DFT results

Formula	Symmetry	Case	Functional	Result	experiment
Ag2PdCoF6	P-1, No. 2	(110)-oriented surface, film thickness 9.6 Å	HSEsol	highest spin moment of any atom 3.223 μ_B	-
MgTb	Pm-3m, No. 221	-	PBEsol	lattice constant a 3.764 Å; mass density 5.705 g cm⁻³; mean nearest-neighbour distance 3.260 Å; minimum interatomic distance 3.260 Å	a = 3.784 Å (CsCl type, 298 K)